First-principles data

compound; symmetry; case; theory; remark; result
an isolated pair of neutral Na and Hf atoms; -; lowest electronic state found, relative to the separate atoms; scalar-relativistic CCSD(T); not checked against measurements; "interaction energy ΔE_int at 0.25 Å 7562.1 eV; interaction energy ΔE_int at 0.3 Å 4842.0 eV; interaction energy ΔE_int at 0.35 Å 3203.3 eV; interaction energy ΔE_int at 0.4 Å 2208.9 eV; interaction energy ΔE_int at 0.45 Å 1574.4 eV; interaction energy ΔE_int at 0.5 Å 1145.1 eV"
gaseous ZrCl3(acac)⁻; -; doublet, anion of: (acetylacetonato)trichlorozirconium; ωB97X-D3(BJ); -; "narrowest Cl–Zr–O angle 88 degrees; largest Cl–Zr–O bond angle 171 degrees; θ_O-Zr-O 83 degrees"
Ge; Fd-3m; P on Ge's site at the Lomer edge dislocation, Burgers vector 1/2⟨110⟩, line along ⟨110⟩, glide plane (001), core structure: 5/7 ring, one defect per 16.1 Å of line; HSE06 on r2SCAN geometries; "the same calculation in r2SCAN missed its lab check in Si; an electronic state is unsure; the crystal between the cell's cores is strongly sheared"; binding energy to the dislocation in charge state +1 (positive = attractive) 0.80 eV
α-cristobalite SiO2(101) with 4.9 single silanols per nm²; -; "reaction O-Ru(C5H5)* + HCOOH → O-Ru(O2CH)* + CpH (co-reactant's ligand exchange; following O-H* + RuCp2 → O-Ru(C5H5)* + CpH; the grafted Ru is bonded to one O and one OH of the surface), 1.63 nm² cell"; RPBE//r2SCAN+rVV10; not checked against measurements; adsorption energy before reaction (negative if bound) -0.44 eV
wurtzite Al0.67Sc0.33N alloyed with La at 8.33% of the cation sites; -; (0001) layer biaxially strained by -3%, one quasi-random Al28Sc16La4N48 structure, one polar domain; PBEsol; the same calculation in r2SCAN+rVV10 missed its lab check; effective piezoelectric coefficient d33,f of a clamped film along the film normal 7.67 pm/V
clean Cu(111); -; "reaction Hhfac → hfac* + H* (by O-H scission; Hhfac = hexafluoroacetylacetone (enol)), supercell area of 0.88 nm²"; r2SCAN+rVV10; not checked against measurements; reaction energy to the adsorbed products, relative to the separated reactants -1.12 eV
hexagonal Re; P6_3/mmc; vacancy-assisted Al migration, substitutional on the Re site, paired with V_Re; optB86b-vdW on r2SCAN geometries; not checked against measurements; "3D migration barrier 1.70 eV; highest transition-state energy among the impurity hops, referenced to the ground-state impurity–vacancy complex 1.07 eV; solute–vacancy binding enthalpy at 0 K (positive when the pair is bound) 0.20 eV"
Sc/V co-substituted anatase TiO2 with 1 Sc and 1 V on the Ti sublattice per 16 f.u.; -; relaxed to zero stress, lowest-energy configuration sampled, SG P1; r2SCAN+rVV10; not checked against measurements; "CN_eff(V) 5.1; maximum displacement of vanadium atoms from their ideal sites 0.23 Å; average Sc–ligand bond length 2.051 Å; min. Sc bond length 2.002 Å; CN_eff(Sc) 5.8; maximum displacement of scandium atoms from their ideal sites 0.03 Å"
a shorted capacitor of wurtzite AlN (0001) between Ta(111) electrodes; -; 8 cation planes thick, bcc Ta strained to fit the film, abrupt single-domain model; r2SCAN+rVV10; "not checked against measurements; an electrode reconstructed"; out-of-plane E-field in the film (negative if depolarizing) 0.6 MV/cm
InGaZnO4 (amorphous); -; "O atom (bonded to 2 In, 1 Ga and 1 Zn; to 1 In, 1 Ga and 1 Zn without the defect; 3.30 Å from the defect) at interstitial H (charge -1; as a hydroxyl; nearest metals Ga at 2.2 Å, Zn at 2.4 Å, Ga at 2.4 Å, In at 2.9 Å and Ga at 3.0 Å)"; r2SCAN; "not checked against measurements; a learned potential made the glass; metals trap two of the electrons, and in HSE06 such forms are almost never as stable as charge +1; includes a lasting rearrangement of the glass; without the cell's charged background, about 0.2 eV higher per unit of positive charge; with the core hole its sign may differ"; "initial-state chemical shift of the O 1s binding energy from its mean in the defect-free film -0.53 eV; initial-state ΔBE(O 1s) vs. the same atom without the defect 0.05 eV"
rearranged form of bare monoclinic HfO2(001), after replacing 8.5 O per nm² by S; -; reaction O(surface) + 1/2 S2(g) → S(surface) + 1/2 O2(g), cell area 1.05 nm²; r2SCAN+rVV10; "not checked against measurements; a rebuilt layer, which a real surface needn't reach"; average reaction energy from zero to this coverage 1.89 eV
isolated neutral Mn–Ga diatomic system; -; lowest-lying state found, measured from the free-atom dissociation limit; scalar-relativistic Hartree-Fock; not checked against measurements; "interaction energy ΔE_int at 0.6 Å 666.0 eV; interaction energy ΔE_int at 0.7 Å 394.2 eV; interaction energy ΔE_int at 0.8 Å 248.3 eV; interaction energy ΔE_int at 0.9 Å 160.2 eV; interaction energy ΔE_int at 1 Å 103.1 eV; interaction energy ΔE_int at 1.1 Å 67.95 eV"
diamond cubic Si; Fd-3m; Mg at a substitutional site, total magnetic moment 2 μB for q = 0 and 1 μB for q = -1; DD-r2SCAN; "the spin is unsure; such values missed their lab check"; "vertical transition energy for radiative electron capture, initial charge state 0 0.55 eV; optical ionization energy (vertical) for electron detrapping from charge -1 0.80 eV; vertical optical emission energy, defect to valence band, charge -1 before capture 0.35 eV; vertical photoionisation energy for hole release from charge state 0 0.59 eV"
4H-SiC; -; pair made of H in an interstitial position and a native C interstitial, 4H polytype, charge 0, spin 1/2, about Cs symmetry, nucleus: Si with 4 C at 1.81 to 1.89 Å, 2.59 Å from the atom with the most spin, mean of 2 alike; r2SCAN on HSE06 geometries; the isotropic part lacks core polarization; "isotropic hyperfine interaction with the ²⁹Si nucleus -90.0 MHz; ²⁹Si dipolar hyperfine coupling T (A∥ = a_iso + 2T) -6.95 MHz"
amorphous Si3N4; -; reaction Si-N + H2S → Si-SH + H-N of one molecule with one Si-N bond, at one 1.65 Å bond picked as typical, with the attacked Si bonded to 4 N, and the leaving N to 2 Si at an angle of 129° to the bond; r2SCAN+rVV10; "a learned potential made the glass; the highest of 2 saddles; the attacked bond doesn't fully break; the search may have missed a lower form"; theoretical zone-centre energy gap of the cell at the reaction's saddle point 2.99 eV
B-doped silica glass with B/Si = 4/15 (simulated as Si30B8O72); -; reaction B-O + H2O → B-OH + H-O of one molecule with one B-O bond, at a representative 1.36 Å B–O bond, attacked B coordinated by 3 O, leaving O by 1 B and 1 Si, B–O–Si angle 125°; r2SCAN on r2SCAN+rVV10 geometries; "the same calculation in r2SCAN+rVV10 missed its lab check on reaction energies; the glass is a bond-switching model"; energy change on reaction, starting from the free gas and the gas-free glass (negative when favoured) 0.00 eV